Calculated properties

Within HSE06, a molybdenum dopant on an aluminum site (MoAl) in wurtzite aluminum nitride (charge 0, spin 1/2, about Cs symmetry, nucleus: Al with 4 N at 1.87 to 1.91 Å, 2.84 Å from the atom with the most spin, mean of 2 alike) (remark: the ground state is unsure; the isotropic part lacks core polarization) is found to have an isotropic ²⁷Al hyperfine coupling a of 18.1 MHz and an axial ²⁷Al hyperfine coupling b (A∥ = a + 2b) of 0.81 MHz. an extra Zr atom in amorphous Ni50Zr50 (relaxed from the largest voids, mean over sites) was studied in r²SCAN (remark: this method missed its lab check; a learned potential made the glass; single hops understate the barrier to diffusion), where its barrier of the easiest single hop equals 1.18 eV. Within HSE06 on r2SCAN geometries, an O atom (bonded to 1 Ga and 2 Zn; 2.85 Å from the defect) at an O vacancy holding one H (charge +1; as H on metal; the missing O was bonded to 1 Ga and 3 Zn; nearest metals Ga at 1.8 Å, Zn at 2.3 Å, Zn at 2.4 Å, Zn at 2.5 Å and Zn at 3.6 Å) in amorphous Ga-Zn oxide (Ga:Zn = 1:2) (remark: such values missed their lab check; a learned potential made the glass) is found to have a quadrupole coupling C_Q of ¹⁷O of -4.55 MHz. the reaction Si2H6* → 2 SiH3* on Si-terminated tetragonal MoSi2(112) precovered with 4.0 N(CH3)2 per nm² (1.24 nm² cell) was studied in harmonic transition-state theory on rev-vdW-DF2 (remark: this method missed its lab check on clean surfaces' barriers; the barrier may be too high, as the path starts above the reactants' lowest state), where its log10 of the forward rate constant in s⁻¹ (200 °C) equals -3.9, its log10 of the forward rate constant in s⁻¹ (300 °C) equals -1.4, its log10 of the forward rate constant in s⁻¹ (400 °C) equals 0.4 and its log10 of the reaction probability per collision from the gas (300 °C, if the layer doesn't block it) equals -14.0. Within r²SCAN, Tl-substituted 3C-SiC (F-43m, 1.56% of the C sublattice, dopant concentration 7.6×10²⁰ cm⁻³) (periodic array of neutral dopants, at the undoped r2SCAN lattice, no spin-orbit coupling) (remark: not checked against measurements; its carriers are neither clearly free nor bound) is found to have a shift on doping of the lowest level into which the conduction band edge splits (majority spin) of -0.211 eV, a spectral weight of the lowest level into which the conduction band edge splits (majority spin) of 31 %, a shift on doping of the second-lowest level into which the conduction band edge splits (majority spin) of 0.093 eV and a spectral weight of the second-lowest level into which the conduction band edge splits (majority spin) of 65 %. adsorbed N atom (N_ad) on free-standing monolayer 1T-ZrS2 was studied in HSE06 (remark: the same atoms are lower as another defect; not checked against measurements), where its formation energy when neutral (from N2 gas) equals 3.20 eV. the gas-phase dissociative electron attachment e⁻ + YCp2H → YCpH⁻ + Cp was studied in ωB97M-V//ωB97X-D3(BJ) (remark: not checked against measurements), where its thermochemical threshold energy at 0 K equals 4.07 eV. A Zn atom (bonded to 4 O; 3.32 Å from the defect) at an O vacancy with one H 3.7 Å away (charge -1; as H on metal; the missing O was bonded to 2 Ga and 1 Zn; the metals nearest to the vacant site are Zn at 1.4 Å, In at 1.9 Å, Zn at 2.3 Å, Ga at 3.0 Å and Zn at 3.3 Å) in a-In–Ga–Zn–O with cation ratio In:Ga:Zn = 1:1:2 was studied in r²SCAN (remark: such values missed their lab check; a learned potential made the glass; metals trap two of the electrons, and in HSE06 such forms are almost never as stable as charge +1), where its quadrupole coupling C_Q of ⁶⁷Zn equals 26.2 MHz and its field-gradient asymmetry η equals 0.70. Dissolved W in NbSi2 (P6222) (rich limits set by the pure elements or spontaneous vacancies, ignoring other compounds) was studied in optB86b-vdW on r2SCAN geometries (remark: the same calculation in r2SCAN missed its lab check), where its equilibrium activation energy of diffusion by Nb vacancies, from its most stable site (Nb-rich) equals 8.64 eV and its equilibrium activation energy of diffusion by Nb vacancies, from its most stable site (Si-rich) equals 7.04 eV. Within r2SCAN+rVV10 + harmonic transition-state theory on rescaled r2SCAN geometries and vibrations, phosphorus diffusing interstitially in TaN (tantalum nitride) (P-6m2) (at rest P takes a site of N and pushes that atom out, in the fastest direction, within the (001) plane, under 1 bar each of PH3 and H2, as if the solution stayed dilute and no compound formed) (remark: not checked against measurements; the small cell strains the interstitial, raising its energy; the small cell strains the saddle, raising its energy; a lower path may have been missed) is found to have a log10 of the permeability in atoms/(m s) (100 °C) of -125.3, a log10 of the permeability in atoms/(m s) (400 °C) of -59.0 and a log10 of the permeability in atoms/(m s) (800 °C) of -28.3. The recoil ejection of H2O from the surface of rearranged form of amorphous Al2O3 with OH (kick along the outward normal to the group H2O as a whole, which has 1 O-Al bond to the surface and whose O lies 1.98 Å below the highest atom, 1.11 nm² cell at 0 K, one trajectory after a recoil of 1.923 eV) was studied in r2SCAN molecular dynamics (remark: may be off, as the trajectory didn't conserve energy well; a learned potential made the glass), where its magnetic moment within the H2O's atomic spheres (at 13.3 fs) equals 0.00 μB, its magnetic moment within the H2O's atomic spheres (at 31.3 fs) equals 0.00 μB, its magnetic moment within the H2O's atomic spheres (at 56.8 fs) equals 0.00 μB, its magnetic moment within the H2O's atomic spheres (at 86.8 fs) equals 0.00 μB, its magnetic moment within the H2O's atomic spheres (at 122.8 fs) equals 0.00 μB and its magnetic moment within the H2O's atomic spheres (at 161.8 fs) equals 0.00 μB. A cadmium dopant on a silicon site (CdSi) in beta-silicon nitride (charge 0, spin 1, about Cs symmetry, nucleus: N with 3 Si at 1.74 to 1.77 Å, 2.86 Å from the atom with the most spin, mean of 2 alike) was studied in HSE06, where its net p spin on the atom (in its PAW sphere) equals 0.047 electrons.